According to r²SCAN, Hf2ZrO6 in Pca21 has a magnetization M of 0.0 μ_B/atom.

At the r²SCAN level, MoIrPt2 in I4/mmm shows a cell volume per atom of 15 Å³ per atom.

According to r²SCAN, CaTh4N4 in P2/m (remark: the magnetic order is undecided) has a magnetization M of 0.1 μ_B/atom.

At the HSE06 level, Ca2PCl in Fd-3m shows a magnetization M of 0.0 μ_B/atom.

At the HSE06 level, ZnIn2SnN4 in I-42m shows a theoretical smallest valence-to-conduction band separation at the same k-point of 0.85 eV, a theoretical band gap in the presence of spin-orbit coupling of 0.85 eV, a D_calc of 6.74 g/cm3 and an E_compound − E_competing phases of 72 meV/atom.

At the r2SCAN+rVV10 level, Sr9Bi2Te6 in P-1 shows a modulus of rigidity (G) of 19 GPa and a Young modulus of 47 GPa.

At the r²SCAN level, the (10-11) surface plane of TaReO6 in R3 shows a γ_surf of 0.9 J m⁻².

According to r²SCAN, Ba3Ta4O12 in P4/mmm has a modulus of rigidity (G) of 114 GPa and a Young modulus of 289 GPa.